DFT results

Compound  Space group  Theory  Result
ScGaSrS4  P4/nbm  r²SCAN+D3(BJ)-ATM+SOC  atomic volume 24 Å3/atom
HfBa2Se4  I4/mmm  hybrid DFT (HSE06)  calculated E_g (direct) 1.365 eV